formula & case & theory & Wiberg bond order from Ti to the ligand's alcohol O & Wiberg bond order from Ti to the ligand's alcohol OH & lowest Ti–OH Wiberg bond index & maximum Ti–OH Wiberg bond index \\
\hline
[Ti(C$_2$H$_5$O$_2$)(OH)$_3$] in aqueous solution & distorted trigonal bipyramidal, singlet, ligand bound by 1 alcohol O and 1 alcohol OH, protonated at coordinated alcohol O; ligand, in any protonation state: ethylene glycol & ωB97M-V/SMD//B3LYP-D4 with no outer waters & 0.90 & 0.20 & 0.88 & 0.97 \\